First-principles data

When the band of the symmetric Mo-Cl stretch of Cl bonded to Mo (one mode per cell) at the reacting site before the step O-MoCl4* + AlEt3 → O-MoEtCl3* + AlEt2Cl (earlier: MoCl5 binds at O-H and loses Cl as HCl) on α-cristobalite SiO2(101) with a single-silanol density of 4.9 nm⁻² (simulation cell of 1.6 nm²) is calculated with r2SCAN+rVV10, the average interatomic distance in the bonds that stretch is 2.255 Å and the Cartesian interatomic force constant along the bond is 13.9 eV/Å².